DFT results

## reaction Rh(hfac)(CO)2(g) + 17/2 H2(g) → Rh(s) + 4 CO(g) + 3 CH4(g) + 6 HF(g), hfac: hexafluoroacetylacetonate
RPBE//rev-vdW-DF2 results
remark: this method missed its lab check, putting depositions too far uphill
ΔE_elec of reaction: -4.66 eV
ΔG_rxn (200 °C, each gas at 1 bar): -7.13 eV
ΔG_rxn (300 °C, each gas at 1 bar): -7.82 eV
ΔG_rxn (400 °C, each gas at 1 bar): -8.49 eV

## reaction 3/2 [Cu(Me-amd)]2(g) + 3 [Al(CH3)2Cl]2(g) → Cu3Al(s) + 3 Al(Me-amd)Cl2(g) + 2 Al(CH3)3(g) + 6 CH3(g), Me-amd: N,N'-dimethylacetamidinate
RPBE//rev-vdW-DF2 results
remark: this method missed its lab check, putting depositions too far uphill
ΔE_elec of reaction: 6.97 eV
ΔG_rxn (200 °C, each gas at 1 bar): 1.25 eV
ΔG_rxn (300 °C, each gas at 1 bar): 0.19 eV
ΔG_rxn (400 °C, each gas at 1 bar): -0.84 eV

## reaction CoCp2(g) + 20 N2O(g) → Co(s) + 10 CO2(g) + 5 H2(g) + 20 N2(g)
optB88-vdW//rev-vdW-DF2 results
remark: this method missed its lab check, putting depositions too far uphill
ΔE_elec of reaction: -48.57 eV
ΔG_rxn (200 °C, each gas at 1 bar): -59.59 eV
ΔG_rxn (300 °C, each gas at 1 bar): -61.54 eV
ΔG_rxn (400 °C, each gas at 1 bar): -63.53 eV

## the reaction Ni(acac)2(g) + Si2H6(g) → Ni(s) + 2 SiH3OC(CH3)(CHC(CH3)(O))(g), acac: acetylacetonate
optB88-vdW//rev-vdW-DF2 results
remark: this method missed its lab check, putting depositions too far uphill
ΔE_elec of reaction: -0.92 eV
ΔG_rxn (200 °C, each gas at 1 bar): -0.97 eV
ΔG_rxn (300 °C, each gas at 1 bar): -0.99 eV
ΔG_rxn (400 °C, each gas at 1 bar): -1.01 eV

## reaction Pt(CH3)2(cod)(g) + 6 H2(g) → Pt(s) + 5/2 C2H4(g) + 5 CH4(g), cod: 1,5-cyclooctadiene
r2SCAN+rVV10//rev-vdW-DF2 results
remark: this method missed its lab check, putting depositions too far uphill
ΔE_elec of reaction: -4.49 eV
ΔG_rxn (200 °C, each gas at 1 bar): -4.92 eV
ΔG_rxn (300 °C, each gas at 1 bar): -5.15 eV
ΔG_rxn (400 °C, each gas at 1 bar): -5.36 eV

## reaction 5 Ti(CH3CH(CH3)O)4(g) + 3/2 Si3H8(g) → Ti5Si3(s) + 20 CH3C(CH3)O(g) + 13 H2(g) + 3/2 SiH4(g)
optB88-vdW//rev-vdW-DF2 results
remark: this method missed its lab check, putting depositions too far uphill
ΔE_elec of reaction: 30.65 eV
ΔG_rxn (200 °C, each gas at 1 bar): 6.96 eV
ΔG_rxn (300 °C, each gas at 1 bar): 2.79 eV
ΔG_rxn (400 °C, each gas at 1 bar): -1.38 eV

## reaction 28/5 CuAl(s) + [CuCl]4(g) → 16/15 Cu9Al4(s) + 2/3 [AlCl3]2(g)
rev-vdW-DF2 results
remark: this method missed its lab check, putting depositions too far uphill
ΔE_elec of reaction: -5.83 eV
ΔG_rxn (200 °C, each gas at 1 bar): -5.38 eV
ΔG_rxn (300 °C, each gas at 1 bar): -5.30 eV
ΔG_rxn (400 °C, each gas at 1 bar): -5.21 eV

## reaction Cu(hfac)(vtms)(g) + [Al(N(CH3)2)3]2(g) → CuAl(s) + Al(N(CH3)2)2(hfac)(g) + vtms(g) + 2 HN(CH3)2(g) + 2 CH3NCH2(g), hfac: hexafluoroacetylacetonate, vtms: vinyltrimethylsilane, SiC5H12
optB88-vdW//rev-vdW-DF2 results
remark: this method missed its lab check, putting depositions too far uphill
ΔE_elec of reaction: 3.31 eV
ΔG_rxn (200 °C, each gas at 1 bar): -0.33 eV
ΔG_rxn (300 °C, each gas at 1 bar): -1.02 eV
ΔG_rxn (400 °C, each gas at 1 bar): -1.72 eV